Crystal	Space group	Case	Functional	Result	measured
hexagonal Ga1 O5 Ra2 Sc1	P6₃/mmc	-	r²SCAN	density 7.06 g/cm³; energy above competing phases -21 meV/atom; cohesive energy 5.61 eV/atom	-
hexagonal La1 Ni1 Zn4	P6̄m2	-	r²SCAN	density 7.50 g/cm³; cohesive energy 2.76 eV/atom; states at Fermi level 0.54 per eV per atom	-
kuksite (Pb₃Zn₃TeO₆(PO₄)₂)	-	-	r²SCAN	density 6.44 g/cm³; energy above competing phases -24 meV/atom; cohesive energy 4.51 eV/atom	density = 6.469 g/cm³ (trigonal, X-ray density, X-ray diffraction)
Pb2CuI5	P3m1	-	r²SCAN+rVV10	density 6.10 g/cm³; energy above competing phases 36 meV/atom; cohesive energy 2.76 eV/atom	-
LiMgN	Fddd	-	r²SCAN+rVV10	density 2.39 g/cm³; energy above competing phases 60 meV/atom; cohesive energy 3.50 eV/atom	LiMgN (antifluorite type): density = 2.41 g/cm³
Sc3Re	Fm-3m	-	PBE	density 6.80 g/cm³; energy above competing phases 182 meV/atom; cohesive energy 5.00 eV/atom; states at Fermi level 1.40 per eV per atom	-
hexagonal K1 Pt1	P6₃/mmc	-	PBE	density 6.03 g/cm³; energy above competing phases 121 meV/atom; cohesive energy 3.22 eV/atom; states at Fermi level 0.50 per eV per atom	-
tetragonal Ag1 Ba2 Sc1 Si2	P4̄m2	-	r²SCAN+rVV10	density 4.91 g/cm³; energy above competing phases 46 meV/atom; cohesive energy 4.11 eV/atom; states at Fermi level 0.09 per eV per atom	-
antiperovskite Y₃SnC	-	-	r²SCAN	density 5.65 g/cm³; energy above competing phases -31 meV/atom; cohesive energy 5.43 eV/atom; states at Fermi level 0.44 per eV per atom	-
tetragonal Cs1 Rh2 Si2	I4/mmm	treated as non-magnetic	PBE	density 5.31 g/cm³; cohesive energy 4.76 eV/atom; states at Fermi level 0.46 per eV per atom	-
Rh3Cd2Ge	Cmmm	-	r²SCAN	density 10.87 g/cm³; energy above competing phases -22 meV/atom; cohesive energy 4.07 eV/atom; states at Fermi level 0.29 per eV per atom	-
hexagonal Ga3 Mo2 Ti3	P6₃/mcm	-	r²SCAN	density 7.06 g/cm³; cohesive energy 4.62 eV/atom; states at Fermi level 0.462 per eV per atom	-
monoclinic F7 Pb1 Y1	P2₁	-	r²SCAN	density 5.10 g/cm³; energy above competing phases 5 meV/atom; cohesive energy 4.60 eV/atom	-
monoclinic Nb2 O13 Pb3 Ta2	Cm	-	r²SCAN	density 7.67 g/cm³; energy above competing phases 11 meV/atom; cohesive energy 6.26 eV/atom	-
NaBH3	P63mc	-	r²SCAN	density 1.24 g/cm³; energy above competing phases 12 meV/atom; cohesive energy 3.21 eV/atom	-
Tl2Cu2SiS4	C2/c	-	r²SCAN+rVV10	density 5.45 g/cm³; energy above competing phases 68 meV/atom; cohesive energy 3.83 eV/atom	-
cubic In1 Ni4 Y1	F4̄3m	-	r²SCAN+rVV10	density 8.63 g/cm³; energy above competing phases -33 meV/atom; cohesive energy 4.81 eV/atom; states at Fermi level 0.68 per eV per atom	-
hexagonal Al5 Ba4	P6₃/mmc	-	PBEsol	density 4.14 g/cm³; states at Fermi level 0.75 per eV per atom	density = 3.88 g/cm³ (single crystal, measured density)
cubic La1 Rh1	Pm3̄m	-	PBE	density 8.64 g/cm³; energy above competing phases 93 meV/atom; cohesive energy 5.60 eV/atom; states at Fermi level 0.66 per eV per atom	-
tetragonal Be2 La1 Ni2	I4/mmm	-	r²SCAN	density 6.16 g/cm³; cohesive energy 4.38 eV/atom; states at Fermi level 0.544 per eV per atom	-
Pa9Sc	P4/nmm	-	r²SCAN	density 14.36 g/cm³; cohesive energy 6.10 eV/atom; states at Fermi level 2.149 per eV per atom	-
trigonal Ca1 F6 Pt1	P3̄1c	-	r²SCAN+rVV10	density 5.12 g/cm³; energy above competing phases -80 meV/atom; cohesive energy 4.31 eV/atom	Ca1 F6 Pt1 (LiSbF6 type, R-3): density = 4.86 g/cm³ (powder)
rhombohedral Ir3 Th1	R3̄m	-	PBE	density 18.10 g/cm³; energy above competing phases -17 meV/atom; cohesive energy 7.74 eV/atom; states at Fermi level 0.69 per eV per atom	-
trigonal O2 Sc2 Se1	P3̄m1	-	r²SCAN+rVV10	density 4.70 g/cm³; energy above competing phases 11 meV/atom; cohesive energy 6.64 eV/atom	-
KBrF6	R-3m	-	r²SCAN	density 3.20 g/cm³; cohesive energy 2.49 eV/atom	-
orthorhombic Ag2 As1 Rb1 S4	I222	-	r²SCAN+rVV10	density 4.35 g/cm³; energy above competing phases -6 meV/atom; cohesive energy 3.28 eV/atom	-
chalcopyrite BeSiN₂	-	-	r²SCAN	density 3.25 g/cm³; energy above competing phases -141 meV/atom; cohesive energy 5.91 eV/atom	BeSiN2 (wurtzite, P63mc): density = 3.12 g/cm³ (pycnometric)
rhombohedral La1 N2 Nb1	R3̄m	-	r²SCAN	density 7.97 g/cm³; cohesive energy 6.34 eV/atom; states at Fermi level 0.449 per eV per atom	-
CsCu2ScBr6	P-1	-	r²SCAN+rVV10	density 4.32 g/cm³; energy above competing phases 34 meV/atom; cohesive energy 3.55 eV/atom	-
hexagonal Cd1 Cs2 Pt3 Tl4	P6/mmm	-	r²SCAN	density 7.50 g/cm³; cohesive energy 3.06 eV/atom; states at Fermi level 0.41 per eV per atom	-
tetragonal Ge2 Lu1 Ni2	I4/mmm	-	r²SCAN	density 9.43 g/cm³; energy above competing phases -27 meV/atom; cohesive energy 4.93 eV/atom; states at Fermi level 0.59 per eV per atom	-
rhombohedral As1 Eu1 F1 Zn1	R3̄m	-	r²SCAN	density 6.56 g/cm³; energy above competing phases 36 meV/atom; cohesive energy 3.88 eV/atom	-